Simulation summary

Calculations on a single Pd adatom at a triangular-microfacet step edge (B step) on the (111) face of Rh with r2SCAN+rVV10 (remark: this method missed its lab check on barriers; the slab's magnetism may be an artefact) yield a terrace migration energy for hopping, upper terrace of 0.146 eV, an edge-diffusion activation barrier at the lower step edge (hop mechanism) of 0.578 eV, a step-down diffusion barrier via the hopping mechanism, relative to the upper-edge site of 0.605 eV, an Ehrlich–Schwoebel barrier for hopping (step-descent saddle energy minus terrace saddle energy) of 0.519 eV, an interlayer diffusion barrier by the exchange (push-out) mechanism, from the upper step edge of 0.567 eV and an ESB for descent by exchange (descent transition state relative to terrace transition state) of 0.480 eV.
With RPBE, we obtain for a lone Pd adatom at a step of Al(100) whose edge runs along a close-packed row (remark: the same calculation in r2SCAN+rVV10 missed its lab check on barriers) a terrace migration energy for hopping, upper terrace of 0.983 eV, an edge-diffusion activation barrier at the lower step edge (hop mechanism) of 0.540 eV, a step-down diffusion barrier via the hopping mechanism, relative to the upper-edge site of 1.095 eV, an Ehrlich–Schwoebel barrier for hopping (step-descent saddle energy minus terrace saddle energy) of 0.136 eV, an interlayer diffusion barrier by the exchange (push-out) mechanism, from the upper step edge of 0.454 eV and an ESB for descent by exchange (descent transition state relative to terrace transition state) of -0.505 eV.
Calculations on a single Ni adatom at a triangular-microfacet step edge (B step) on the (0001) face of Ru with r2SCAN+rVV10 (remark: this method missed its lab check on barriers; the program warned about an electronic state; the slab's magnetism may be an artefact) yield a terrace migration energy for hopping, upper terrace of 0.270 eV, an edge-diffusion activation barrier at the lower step edge (hop mechanism) of 0.496 eV, a step-down diffusion barrier via the hopping mechanism, relative to the upper-edge site of 0.577 eV, an Ehrlich–Schwoebel barrier for hopping (step-descent saddle energy minus terrace saddle energy) of 0.435 eV, an interlayer diffusion barrier by the exchange (push-out) mechanism, from the upper step edge of 0.814 eV and an ESB for descent by exchange (descent transition state relative to terrace transition state) of 0.673 eV.
Calculations on a lone Rh adatom at a step of Au(100) whose edge runs along a close-packed row with r2SCAN+rVV10 (remark: this method missed its lab check on barriers; the adatom is metastable, as it's lower once it enters or rearranges the surface; functionals disagree on its spin) yield a terrace migration energy for hopping, upper terrace of 1.073 eV, an edge-diffusion activation barrier at the lower step edge (hop mechanism) of 0.579 eV, a step-down diffusion barrier via the hopping mechanism, relative to the upper-edge site of 1.300 eV, an Ehrlich–Schwoebel barrier for hopping (step-descent saddle energy minus terrace saddle energy) of 0.177 eV, an interlayer diffusion barrier by the exchange (push-out) mechanism, from the upper step edge of 0.417 eV and an ESB for descent by exchange (descent transition state relative to terrace transition state) of -0.706 eV.
With DFT-PBEsol, we obtain for a lone Zr adatom at a step of Cu(100) whose edge runs along a close-packed row (remark: the same calculation in r2SCAN+rVV10 missed its lab check on barriers; the adatom is metastable, as it's lower once it enters or rearranges the surface) a terrace migration energy for hopping, upper terrace of 0.519 eV, an edge-diffusion activation barrier at the lower step edge (hop mechanism) of 0.299 eV, a step-down diffusion barrier via the hopping mechanism, relative to the upper-edge site of 1.421 eV, an Ehrlich–Schwoebel barrier for hopping (step-descent saddle energy minus terrace saddle energy) of 1.127 eV, an interlayer diffusion barrier by the exchange (push-out) mechanism, from the upper step edge of 0.235 eV and an ESB for descent by exchange (descent transition state relative to terrace transition state) of -0.059 eV.
Calculations on a single In adatom at a triangular-microfacet step edge (B step) on the (111) face of Ag with RPBE (remark: the same calculation in r2SCAN+rVV10 missed its lab check on barriers) yield a terrace migration energy for hopping, upper terrace of 0.029 eV, an edge-diffusion activation barrier at the lower step edge (hop mechanism) of 0.159 eV, a step-down diffusion barrier via the hopping mechanism, relative to the upper-edge site of 0.222 eV, an Ehrlich–Schwoebel barrier for hopping (step-descent saddle energy minus terrace saddle energy) of 0.187 eV, an interlayer diffusion barrier by the exchange (push-out) mechanism, from the upper step edge of 0.099 eV and an ESB for descent by exchange (descent transition state relative to terrace transition state) of 0.063 eV.
With r2SCAN+rVV10, we obtain for a single In adatom at an A step (with a square microfacet) of Co(0001) (remark: this method missed its lab check on barriers) a terrace migration energy for hopping, upper terrace of 0.047 eV, an edge-diffusion activation barrier at the lower step edge (hop mechanism) of 0.080 eV, a step-down diffusion barrier via the hopping mechanism, relative to the upper-edge site of 0.392 eV, an Ehrlich–Schwoebel barrier for hopping (step-descent saddle energy minus terrace saddle energy) of 0.381 eV, an interlayer diffusion barrier by the exchange (push-out) mechanism, from the upper step edge of 0.502 eV and an ESB for descent by exchange (descent transition state relative to terrace transition state) of 0.491 eV.
With DFT-PBEsol, we obtain for a single Al adatom at a triangular-microfacet step edge (B step) on the (0001) face of Zn (remark: the same calculation in r2SCAN+rVV10 missed its lab check on barriers; the adatom is metastable, as it's lower once it enters or rearranges the surface; probably depends on the cell's size) a terrace migration energy for hopping, upper terrace of 0.005 eV and an Ehrlich–Schwoebel barrier for hopping (step-descent saddle energy minus terrace saddle energy) of 0.240 eV.
With RPBE, we obtain for a single W adatom at an A step (with a square microfacet) of Re(0001) (remark: the same calculation in r2SCAN+rVV10 missed its lab check on barriers) a terrace migration energy for hopping, upper terrace of 0.483 eV, an edge-diffusion activation barrier at the lower step edge (hop mechanism) of 0.841 eV, a step-down diffusion barrier via the hopping mechanism, relative to the upper-edge site of 1.353 eV, an Ehrlich–Schwoebel barrier for hopping (step-descent saddle energy minus terrace saddle energy) of 0.941 eV, an interlayer diffusion barrier by the exchange (push-out) mechanism, from the upper step edge of 0.758 eV and an ESB for descent by exchange (descent transition state relative to terrace transition state) of 0.347 eV.
Calculations on a single Hf adatom at an A step (with a square microfacet) of Ni(111) with RPBE (remark: the same calculation in r2SCAN+rVV10 missed its lab check on barriers) yield a terrace migration energy for hopping, upper terrace of 0.087 eV, an edge-diffusion activation barrier at the lower step edge (hop mechanism) of 0.251 eV, a step-down diffusion barrier via the hopping mechanism, relative to the upper-edge site of 0.966 eV, an Ehrlich–Schwoebel barrier for hopping (step-descent saddle energy minus terrace saddle energy) of 1.118 eV, an interlayer diffusion barrier by the exchange (push-out) mechanism, from the upper step edge of 0.141 eV and an ESB for descent by exchange (descent transition state relative to terrace transition state) of 0.293 eV.
Calculations on a single Ti adatom at a B step (with a triangular microfacet) of Os(0001) with r2SCAN+rVV10 (remark: this method missed its lab check on barriers) yield a terrace migration energy for hopping, upper terrace of 0.438 eV, an edge-diffusion activation barrier at the lower step edge (hop mechanism) of 0.377 eV, a step-down diffusion barrier via the hopping mechanism, relative to the upper-edge site of 0.899 eV, an Ehrlich–Schwoebel barrier for hopping (step-descent saddle energy minus terrace saddle energy) of 0.696 eV, an interlayer diffusion barrier by the exchange (push-out) mechanism, from the upper step edge of 1.357 eV and an ESB for descent by exchange (descent transition state relative to terrace transition state) of 1.154 eV.
Calculations on a single Al adatom at an A step (with a square microfacet) of Zr(0001) with DFT-PBEsol (remark: the same calculation in r2SCAN+rVV10 missed its lab check on barriers) yield a terrace migration energy for hopping, upper terrace of 0.070 eV, an edge-diffusion activation barrier at the lower step edge (hop mechanism) of 0.431 eV, a step-down diffusion barrier via the hopping mechanism, relative to the upper-edge site of 1.158 eV, an Ehrlich–Schwoebel barrier for hopping (step-descent saddle energy minus terrace saddle energy) of 1.042 eV, an interlayer diffusion barrier by the exchange (push-out) mechanism, from the upper step edge of 0.106 eV and an ESB for descent by exchange (descent transition state relative to terrace transition state) of -0.010 eV.